First-principles data

## SrAgTeCl in No. 129
r²SCAN results
hole eff. mass (directional harmonic avg.): 0.568 mₑ

## V<sub>5</sub>Si in No. 65, +2% biaxial strain in the (001) plane
PET-MAD-S 1.6 (machine-learned potential) results
atomic volume: 13.4 Å³/atom